ordered Sc0.5In0.5YN2 [C2/m] by DFT-HSE06 → calculated band gap 1.98 eV
HfMoPt4 [Pmmm] by DFT-r2SCAN → lowest optical phonon frequency at Γ (imaginary shown as negative) 73.16 1/cm
Cu2FeI4 [I-42m] by r2SCAN+rVV10 → average volume per atom 30.4 Å^3/atom
ordered In0.5Al0.5N [I-42d], under uniaxial strain of -1.5% in the [001] direction, other dimensions fixed by AM05 → energy relative to the unstrained structure 2.153 meV/atom, uniaxial stress σ (positive in tension) -3.321 GPa
TiSn3S6Se2 [C2/m] by DFT-PBEsol → average volume per atom 23.0 Å^3/atom
CdBeSSe [Pmn21], (001) plane strained biaxially by +0.8% by DFT-HSE06 → calculated smallest direct gap 2.968 eV
AuGeSb [P3m1], lattice parameters set to AuGeAs values by SOGGA → electronic density of states near the Fermi level (within about 0.2 eV) 0.353 states/eV per atom, avg. Fermi velocity vF 12.46 10⁵ m/s
RbBiIn2I6 [R3] by DFT-r2SCAN → calculated band gap 1.87 eV
CaAlNbIr2 [I-4m2] by PBEsol+DMFT → calculated band gap 0.00 eV
KNaCdS2 [I-4m2] by DFT-PBEsol → lowest optical phonon frequency at Γ (imaginary shown as negative) 32.43 1/cm, ⟨ε∞⟩ 4.753, directionally averaged long-wavelength refractive index 2.180
RaCaSeTe [R3m] by PET-MAD-S 1.6 (machine-learned potential) → average volume per atom 36.2 Å^3/atom
TaCrSiC3 [P3m1] by SCAN+rVV10 → total magnetic moment per atom 0.41 Bohr magnetons per atom